First-principles data

compound; symmetry; functional; result
La5GeSe4; I4/m; r2SCAN+rVV10; "reflectance (450 nm) 24 %; reflectance (550 nm) 25 %; reflectance (633 nm) 27 %; reflectance (650 nm) 28 %"
LaMnCrO6; P-31c; r2SCAN+U; "gap slope with pressure -2.1 meV/GPa; theoretical gap slope with log volume 0.31 eV; theoretical least direct gap slope with log volume -0.79 eV; log moment slope with log volume 0.54; hydrostatic bulk modulus 150 GPa"